Simulation summary

## Al2AgO3I in No. 8
DFT-PBEsol results
electronic density of states near the Fermi level (within about 0.2 eV): 0.074 states/eV per atom

## Ti4C in No. 141
PET-OMAD-S (machine-learned potential) results
remark: without LO-TO splitting
highest-frequency Γ mode without LO–TO splitting: 575 cm⁻¹

## Al2Ga4As5Sb in No. 156
DFT-r2SCAN results
unit-cell parameter a: 4.054 Å
c-axis lattice parameter: 20.11 Å
ρ: 4.811 g cm⁻³
nearest-neighbor distance averaged over all atoms: 2.476 Å

## wurtzite ZnS in No. 186, +6.75% shear deformation between [1-100] and [0001]
vdW-DF3-opt2 results
calculated direct band gap: 1.896 eV
measured: unstrained ZnS (2H, P63mc): band gap 3.91 eV (2 K, gap at Gamma)

## SnGaNi in No. 216
DFT-PBEsol results
elastic constant C44: 42.88 GPa
polycrystalline Poisson's ratio ν (Hill average): 0.319
vL (polycrystal): 4.481 km s⁻¹
transverse acoustic velocity vT in polycrystalline form: 2.313 km s⁻¹
Debye temperature ΘD from the average sound velocity: 299.4 K

## WAs2 in C2/m, -1% biaxial strain in the (001) plane
DFT-r2SCAN results
remark: without LO-TO splitting
highest-frequency Γ mode without LO–TO splitting: 305 cm⁻¹

## PdIr2Si2 in No. 127, constrained to the Co2PdSi2 lattice
DFT (LDA) results
electronic density of states near the Fermi level (within about 0.2 eV): 0.268 states/eV per atom

## Fe2Pt in Fd-3m
DFT-HSE06 results
calculated VBM–CBM gap: 0.00 eV